Simulation summary

* zinc-blende GaP (space group F-43m), Si on Ga's site, charge +1, no free-carrier scattering, 1e20 defects/cm³: HSE06 (partly with r2SCAN force constants) + T-matrix and Boltzmann transport (remark: the same calculation in r2SCAN missed its lab check on dopants that give free carriers; the defect's scattering is probably a little low) mean phonon-defect scattering rate (0.5 THz) 0.0039 ns⁻¹, mean phonon-defect scattering rate (1 THz) 0.069 ns⁻¹, mean phonon-defect scattering rate (1.5 THz) 0.41 ns⁻¹, mean phonon-defect scattering rate (2 THz) 1.7 ns⁻¹, mean phonon-defect scattering rate (3 THz) 18 ns⁻¹
* wurtzite GaN (space group P63mc), Ir on Ga's site, charge +2, no free-carrier scattering, 1e20 defects/cm³: r2SCAN + T-matrix and Boltzmann transport (remark: this method missed its lab check on dopants that give free carriers; the defect's scattering is probably a little low) mean phonon-defect scattering rate (1 THz) 0.23 ns⁻¹, mean phonon-defect scattering rate (1.5 THz) 1.9 ns⁻¹, mean phonon-defect scattering rate (2 THz) 16 ns⁻¹, mean phonon-defect scattering rate (3 THz) 180 ns⁻¹, mean phonon-defect scattering rate (4 THz) 48 ns⁻¹, mean phonon-defect scattering rate (6 THz) 62 ns⁻¹
* wurtzite aluminum nitride (space group P6₃mc, hexagonal), O_N center, charge +1, no free-carrier scattering, 1e20 defects/cm³: r2SCAN + T-matrix and Boltzmann transport (remark: this method missed its lab check on dopants that give free carriers; the defect's scattering is probably a little low) mean phonon-defect scattering rate (2 THz) 0.025 ns⁻¹, mean phonon-defect scattering rate (3 THz) 0.15 ns⁻¹, mean phonon-defect scattering rate (4 THz) 0.51 ns⁻¹, mean phonon-defect scattering rate (6 THz) 3.3 ns⁻¹, mean phonon-defect scattering rate (8 THz) 26 ns⁻¹, mean phonon-defect scattering rate (12 THz) 27 ns⁻¹
* diamond-cubic germanium, Ga_Ge center, charge -1, no free-carrier scattering, 1e20 defects/cm³: HSE06 (partly with r2SCAN force constants) + T-matrix and Boltzmann transport (remark: the same calculation in r2SCAN missed its lab check on dopants that give free carriers) mean phonon-defect scattering rate (0.5 THz) 0.0031 ns⁻¹, mean phonon-defect scattering rate (1 THz) 0.053 ns⁻¹, mean phonon-defect scattering rate (1.5 THz) 0.36 ns⁻¹, mean phonon-defect scattering rate (2 THz) 5.0 ns⁻¹, mean phonon-defect scattering rate (3 THz) 8.3 ns⁻¹, mean phonon-defect scattering rate (4 THz) 3.4 ns⁻¹
* BN (space group F-43m), boron-site copper, [defect] = 1×10²⁰ cm⁻³, q = -2, ignoring scattering from mobile carriers: PBEsol (partly with r2SCAN force constants) + T-matrix and Boltzmann transport (remark: the same calculation in r2SCAN missed its lab check on dopants that give free carriers; the defect's scattering is probably a little low; from a small supercell, whose images affect the defect strongly) mean phonon-defect scattering rate (3 THz) 0.80 ns⁻¹, mean phonon-defect scattering rate (4 THz) 4.2 ns⁻¹, mean phonon-defect scattering rate (6 THz) 440 ns⁻¹, mean phonon-defect scattering rate (8 THz) 100 ns⁻¹, mean phonon-defect scattering rate (12 THz) 66 ns⁻¹, mean phonon-defect scattering rate (16 THz) 130 ns⁻¹
* 4H-silicon carbide, Sn_C center, 4H polytype, hexagonal (h) C site, neutral, 1e20 defects/cm³: HSE06 (partly with r2SCAN force constants) + T-matrix and Boltzmann transport (remark: the same calculation in r2SCAN missed its lab check; from a small supercell, whose images affect the defect strongly) mean phonon-defect scattering rate (2 THz) 2.0 ns⁻¹, mean phonon-defect scattering rate (3 THz) 31 ns⁻¹, mean phonon-defect scattering rate (4 THz) 760 ns⁻¹, mean phonon-defect scattering rate (6 THz) 68 ns⁻¹, mean phonon-defect scattering rate (8 THz) 130 ns⁻¹, mean phonon-defect scattering rate (12 THz) 120 ns⁻¹
* beta-gallium oxide (space group C2/m, monoclinic), Fe_Ga center, octahedral Ga site, charge +2, 3 unpaired electrons, no free-carrier scattering, 1e20 defects/cm³: HSE06 (partly with r2SCAN force constants) + T-matrix and Boltzmann transport (remark: the same calculation in r2SCAN missed its lab check on dopants that give free carriers; the defect's scattering is probably a little low; leaves out scattering by the defect's spin or reorientation; the change in the bonds probably reaches beyond the atoms calculated) mean phonon-defect scattering rate (1.5 THz) 2.7 ns⁻¹, mean phonon-defect scattering rate (2 THz) 10 ns⁻¹, mean phonon-defect scattering rate (3 THz) 37 ns⁻¹, mean phonon-defect scattering rate (4 THz) 64 ns⁻¹, mean phonon-defect scattering rate (6 THz) 80 ns⁻¹
* monoclinic hafnium oxide (space group P2₁/c, monoclinic), La_Hf center, charge -1, no free-carrier scattering, 1e20 defects/cm³: HSE06 (partly with r2SCAN force constants) + T-matrix and Boltzmann transport (remark: the same calculation in r2SCAN missed its lab check on dopants that give free carriers; the defect's scattering is probably a little low; the host's anharmonic force constants fit less well than usual) mean phonon-defect scattering rate (1.5 THz) 4.2 ns⁻¹, mean phonon-defect scattering rate (2 THz) 15 ns⁻¹, mean phonon-defect scattering rate (3 THz) 58 ns⁻¹, mean phonon-defect scattering rate (4 THz) 65 ns⁻¹, mean phonon-defect scattering rate (6 THz) 71 ns⁻¹, mean phonon-defect scattering rate (8 THz) 110 ns⁻¹
* zinc-blende GeSi (space group F-43m), vacancy on Si's site, ordered model, charge +2, no free-carrier scattering, 1e20 defects/cm³: r2SCAN + T-matrix and Boltzmann transport (remark: this method missed its lab check on dopants that give free carriers; the change in the bonds probably reaches beyond the atoms calculated; the real, disordered material conducts heat much less well; a lower structure may have been missed; this charge state may not be the stable one; rough, as an atom is too loosely held to be harmonic; sensitive to a small gap between the defect's levels) mean phonon-defect scattering rate (0.5 THz) 0.28 ns⁻¹, mean phonon-defect scattering rate (1 THz) 8.5 ns⁻¹, mean phonon-defect scattering rate (1.5 THz) 430 ns⁻¹, mean phonon-defect scattering rate (2 THz) 140 ns⁻¹, mean phonon-defect scattering rate (3 THz) 150 ns⁻¹, mean phonon-defect scattering rate (4 THz) 130 ns⁻¹
* C (carbon) (space group Fd3̄m, cubic), Cl_C center, charge -1, 2 unpaired electrons, no free-carrier scattering, 1e20 defects/cm³: r2SCAN + T-matrix and Boltzmann transport (remark: this method missed its lab check on dopants that give free carriers; leaves out scattering by the defect's spin or reorientation) mean phonon-defect scattering rate (4 THz) 0.75 ns⁻¹, mean phonon-defect scattering rate (6 THz) 6.3 ns⁻¹, mean phonon-defect scattering rate (8 THz) 82 ns⁻¹, mean phonon-defect scattering rate (12 THz) 150 ns⁻¹, mean phonon-defect scattering rate (16 THz) 140 ns⁻¹, mean phonon-defect scattering rate (24 THz) 150 ns⁻¹
* wurtzite ZnO (space group P63mc), P on O's site, charge -1, no free-carrier scattering, 1e20 defects/cm³: r2SCAN + T-matrix and Boltzmann transport (remark: this method missed its lab check on dopants that give free carriers; the defect's scattering is probably a little low; the change in the bonds probably reaches beyond the atoms calculated; the longest shear waves are probably too slow) mean phonon-defect scattering rate (0.5 THz) 0.037 ns⁻¹, mean phonon-defect scattering rate (1 THz) 0.65 ns⁻¹
* zinc-blende gallium arsenide, Cu_Ga center, charge -2, no free-carrier scattering, 1e20 defects/cm³: PBEsol (partly with r2SCAN force constants) + T-matrix and Boltzmann transport (remark: the same calculation in r2SCAN missed its lab check on dopants that give free carriers; the defect's scattering is probably a little low; the change in the bonds probably reaches beyond the atoms calculated) mean phonon-defect scattering rate (0.5 THz) 0.013 ns⁻¹, mean phonon-defect scattering rate (1 THz) 0.28 ns⁻¹, mean phonon-defect scattering rate (1.5 THz) 3.1 ns⁻¹, mean phonon-defect scattering rate (2 THz) 13 ns⁻¹, mean phonon-defect scattering rate (3 THz) 31 ns⁻¹, mean phonon-defect scattering rate (4 THz) 1.9 ns⁻¹